- diamond cubic Si in Fd-3m, Sb on Si's site next to Te on Si's site, in its lowest form at each charge: HSE06 transition level ε(1+/0) measured from the VBM 1.05 eV, pressure coefficient of ε(+1/0) − EV -12 meV/GPa, pressure dependence of the (+1/0) level depth below EC, d(EC − ET)/dP -6 meV/GPa
- rhombohedral barium titanate, Rh incorporated on the Ba sublattice: r2SCAN with HSE06 band edges (remark: less sure for a partly filled d or f shell; the host's gap is unsure) transition level ε(3+/2+) measured from the VBM 0.64 eV, transition level ε(3+/2+) measured down from the CBM 3.32 eV, transition level ε(2+/1+) measured from the VBM 1.06 eV, transition level ε(2+/1+) measured down from the CBM 2.90 eV
- an extra Ni atom in hydrogenated amorphous silicon carbonitride (SiCN:H) with 39% H, mean over cells' lowest sites: r2SCAN (remark: not checked against measurements; the glass is a bond-switching model) transition level ε(2+/1+) measured from the VBM 0.22 eV, transition level ε(1+/0) measured from the VBM 1.01 eV
- tetragonal ZnMgSe2 in P-4m2, Bi incorporated on the Se sublattice, atomically ordered alloy: r2SCAN+rVV10 with HSE06 band edges (remark: spin-orbit coupling matters here, and is left out; an unsure finite-size correction; the host's gap may be too narrow; this method missed its lab check) transition level ε(3+/1+) measured from the VBM 0.35 eV, transition level ε(3+/1+) measured down from the CBM 2.59 eV